V₂ZnSn₂ (Cmce, no. 64)
functional: r²SCAN
net spin moment: 0.00 Bohr magnetons per atom

AlGeSe (P2/m, no. 10)
functional: r²SCAN+rVV10
net spin moment: 0.00 Bohr magnetons per atom

B₆C₁₂N₇ (R3̄c, no. 167)
functional: r²SCAN+rVV10
net spin moment: 0.00 Bohr magnetons per atom

CuAl₂O₄ (I4̄, no. 82)
functional: r²SCAN+U
remark: the magnetic order is undecided
net spin moment: 0.14 Bohr magnetons per atom

Sn₃SbAs (P6₃/mmc, no. 194)
functional: r²SCAN+rVV10
net spin moment: 0.00 Bohr magnetons per atom

RuAl₂Si (Pna2₁, no. 33)
functional: r²SCAN
net spin moment: 0.00 Bohr magnetons per atom

SrFe₆WO₁₃ (Fm3̄, no. 202)
functional: r²SCAN+U
net spin moment: 0.00 Bohr magnetons per atom

Zn₄O₂NF (P2₁/m, no. 11)
functional: r²SCAN
net spin moment: 0.00 Bohr magnetons per atom

KMnMoO4F (C2/c)
functional: HSE
net spin moment: 0.00 Bohr magnetons per atom

Ti₂Mn₃Si (P6₃/mmc, no. 194)
functional: GGA-PBEsol
net spin moment: 0.00 Bohr magnetons per atom

CrSnF7 (C2221)
functional: r²SCAN+U+rVV10
net spin moment: 0.00 Bohr magnetons per atom

Y₂RuO₅ (P2₁/c, no. 14)
functional: r²SCAN+rVV10
net spin moment: 0.00 Bohr magnetons per atom

BaGa₄ (I4/mmm, no. 139)
functional: r²SCAN
net spin moment: 0.00 Bohr magnetons per atom

Ni₃AlH (Pm3̄m, no. 221)
functional: r²SCAN
net spin moment: 0.00 Bohr magnetons per atom

Zn₃Sb₂As₄ (P2₁/c, no. 14)
functional: r²SCAN+rVV10
net spin moment: 0.00 Bohr magnetons per atom

Rh₂GeS₅ (C2, no. 5)
functional: r²SCAN+rVV10
net spin moment: 0.00 Bohr magnetons per atom

K₄Fe₃GaO₈ (P2₁/c, no. 14)
functional: r²SCAN+U
remark: the magnetic order is undecided
net spin moment: 0.00 Bohr magnetons per atom

Sn2VO6 (P42/mnm)
functional: r²SCAN+U+rVV10
net spin moment: 0.00 Bohr magnetons per atom

HfSn₂O₆ (Pmn2₁, no. 31)
functional: r²SCAN+rVV10
net spin moment: 0.00 Bohr magnetons per atom

Ge2SiP4 (R-3)
functional: r²SCAN+rVV10
net spin moment: 0.00 Bohr magnetons per atom

TiCo5Bi (P3)
functional: r²SCAN
remark: the magnetic order is undecided
net spin moment: 1.05 Bohr magnetons per atom

Ba₂V₂O₅ (P4/mmm, no. 123)
functional: r²SCAN
net spin moment: 0.00 Bohr magnetons per atom

Mg₂Cr₂S₅ (C2/m, no. 12)
functional: r²SCAN+rVV10
remark: the magnetic order is undecided
net spin moment: 0.67 Bohr magnetons per atom

Mg5N2Te2 (P4/mmm)
functional: r²SCAN+rVV10
net spin moment: 0.00 Bohr magnetons per atom

Ni₂PdF₆ (P4₂/mnm, no. 136)
functional: r²SCAN+U
net spin moment: 0.00 Bohr magnetons per atom

NiVF₄ (P2₁/c, no. 14)
functional: r²SCAN+U
net spin moment: 0.00 Bohr magnetons per atom

Ba₂WPN₅ (P4/nmm, no. 129)
functional: r²SCAN
net spin moment: 0.00 Bohr magnetons per atom

LiGd₂HI₄ (Pmma, no. 51)
functional: r²SCAN
net spin moment: 0.00 Bohr magnetons per atom

SmCrCoSi₂ (P4/nmm, no. 129)
functional: r²SCAN
remark: 4f moments left out
net spin moment: 0.00 Bohr magnetons per atom

Fe₂O₃ (P4₁22, no. 91)
functional: r²SCAN+U
net spin moment: 0.50 Bohr magnetons per atom
expt.: Fe2O3 (γ (maghemite)): saturation moment per atom = 0.478 μB

TiSeF₈ (P2₁/c, no. 14)
functional: r²SCAN+rVV10
net spin moment: 0.00 Bohr magnetons per atom

GaTi2SiN5 (P21/m)
functional: r²SCAN
net spin moment: 0.00 Bohr magnetons per atom